| Compound | Space group | Case | Theory | Remark | Net moment [μB per atom] |
|---|---|---|---|---|---|
| Cr8 Ga1 In1 | P4/m, No. 83 | - | DFT (r2SCAN) | - | 0.00 |
| Ba1 Ir1 O6 Pt1 | P312, No. 149 | (0001)-plane biaxial strain: +1% | DFT (LDA) | - | 0.25 |
| Cr3FeS4 | I-42m | - | DFT (r2SCAN) | doubtful: the cell isn't fully relaxed | 1.90 |
| C1 Cr2 N4 Ti2 Zr1 | Imm2, No. 44 | - | DFT-PBEsol | - | 0.42 |
| Co4 Rh1 Ru1 | C2/m, No. 12 | - | DFT (LDA) | - | 1.23 |
| Li1 S2 Tm1 | R-3m, No. 166 | - | LDA (VWN) | - | 0.47 |
| MgMoF6 | P-31c | -0.8% biaxial strain in the (0001) plane | HSE12s | - | 0.25 |
| Ru4CoNi3 | Imm2 | at 5 GPa | DFT (r2SCAN) | - | 0.19 |
| Mn1 Se4 Te1 Zn4 | I-4, No. 82 | using the Cd4MnSe4Te cell parameters | DFT (r2SCAN) | - | 0.50 |
| Co4 Cu1 Ta1 | F-43m, No. 216 | - | DFT (r2SCAN) | doubtful | 0.94 |
| Nb2MoIrO8 | Imm2 | - | hybrid DFT (HSE06) | - | 0.08 |
| Gd3SbO3 | C2/m | at 10 GPa | DFT-PBEsol | not the ground state | 3.00 |